{"compound": "Tl2TeO4", "space_group": "I4/mmm", "method": "PBEsol", "remark": "doubtful", "lattice parameter c [Å]": 14.41}
{"compound": "Pt2CoRu5Al8", "space_group": "I4/mmm", "system": "-2% biaxial strain in the (100) plane", "method": "r2SCAN", "lattice parameter c [Å]": 23.18, "ρ_calc [g/cm³]": 9.418, "⟨dNN⟩ [Å]": 2.502, "shortest Al–X distance (X in the first shell) [Å]": 2.469, "maximum first-shell bond length around aluminum [Å]": 3.161, "ε⊥ (normal to the (100) plane) [%]": 1.340}
{"compound": "Nb4W5Mo", "space_group": "P4/mmm", "system": "-0.8% uniaxial strain along [100]", "method": "r2SCAN", "lattice parameter c [Å]": 16.14, "ρ_calc [g/cm³]": 13.90, "⟨dNN⟩ [Å]": 2.773, "shortest W–X distance (X in the first shell) [Å]": 2.748, "maximum first-shell bond length around tungsten [Å]": 3.255, "mean strain normal to the load axis [%]": 0.224}
{"compound": "PdHF6", "space_group": "C2/m", "system": "+1.5% biaxial strain in the (001) plane", "method": "r2SCAN+D3(BJ)", "lattice parameter c [Å]": 5.127, "ρ_calc [g/cm³]": 3.893, "⟨dNN⟩ [Å]": 1.596, "shortest Pd–X distance (X in the first shell) [Å]": 1.866, "maximum first-shell bond length around palladium [Å]": 1.939, "ε⊥ (normal to the (001) plane) [%]": -0.456}
{"compound": "Ba3Nb2SnO9", "space_group": "P-3m1", "system": "+1% biaxial strain in the (10-10) plane", "method": "r2SCAN", "lattice parameter c [Å]": 7.194, "ρ_calc [g/cm³]": 6.742, "⟨dNN⟩ [Å]": 2.226, "shortest Sn–X distance (X in the first shell) [Å]": 2.070, "maximum first-shell bond length around tin [Å]": 2.085, "ε⊥ (normal to the (10-10) plane) [%]": -0.764}
{"compound": "Ca2Co2CuO5", "space_group": "Amm2", "system": "+2% biaxial strain in the (001) plane", "method": "r2SCAN", "remark": "doubtful: the run may have ended in a false, metastable or unconverged electronic or spin state", "lattice parameter c [Å]": 18.80, "ρ_calc [g/cm³]": 4.734, "⟨dNN⟩ [Å]": 2.007, "shortest Cu–X distance (X in the first shell) [Å]": 1.907, "maximum first-shell bond length around copper [Å]": 1.950, "ε⊥ (normal to the (001) plane) [%]": -2.183}
{"compound": "WC", "space_group": "P4/nmm", "system": "+2.25% biaxial strain in the (100) plane", "method": "r2SCAN", "lattice parameter c [Å]": 4.660, "ρ_calc [g/cm³]": 15.06, "⟨dNN⟩ [Å]": 2.178, "shortest W–X distance (X in the first shell) [Å]": 2.178, "maximum first-shell bond length around tungsten [Å]": 2.369, "ε⊥ (normal to the (100) plane) [%]": -1.500, "experimental value": "unstrained WC (simple hexagonal, P-6m2): density 15.7 g/cm³"}
{"compound": "TiGeSe", "space_group": "P4/nmm", "system": "+0.5% uniaxial strain along [100]", "method": "r2SCAN", "lattice parameter c [Å]": 7.889, "ρ_calc [g/cm³]": 6.443, "⟨dNN⟩ [Å]": 2.658, "shortest Ti–X distance (X in the first shell) [Å]": 2.711, "maximum first-shell bond length around titanium [Å]": 2.833, "mean strain normal to the load axis [%]": -0.130}
{"compound": "CdS", "space_group": "R3m", "system": "-1.5% uniaxial strain along [1-100]", "method": "HSE06", "lattice parameter c [Å]": 51.08, "ρ_calc [g/cm³]": 4.717, "⟨dNN⟩ [Å]": 2.543, "shortest S–X distance (X in the first shell) [Å]": 2.542, "maximum first-shell bond length around sulfur [Å]": 2.553, "mean strain normal to the load axis [%]": 0.527, "experimental value": "unstrained CdS (hexagonal, P63mc): density 4.826 g/cm³ (single crystal, 298 K)"}
{"compound": "TiPt2Al5", "space_group": "I4/mmm", "system": "+1.2% uniaxial strain along [100]", "method": "r2SCAN", "lattice parameter c [Å]": 14.80, "ρ_calc [g/cm³]": 7.813, "⟨dNN⟩ [Å]": 2.594, "shortest Pt–X distance (X in the first shell) [Å]": 2.513, "maximum first-shell bond length around platinum [Å]": 2.904, "mean strain normal to the load axis [%]": -0.285}
{"compound": "AgAl4", "space_group": "R-3m", "system": "-3.6% uniaxial strain along [1-100]", "method": "r2SCAN", "lattice parameter c [Å]": 34.42, "ρ_calc [g/cm³]": 4.488, "⟨dNN⟩ [Å]": 2.799, "shortest Ag–X distance (X in the first shell) [Å]": 2.799, "maximum first-shell bond length around silver [Å]": 2.910, "mean strain normal to the load axis [%]": 1.209}
{"compound": "LaFe2Ga", "space_group": "P63/mmc", "method": "PBEsol", "remark": "doubtful", "lattice parameter c [Å]": 9.737}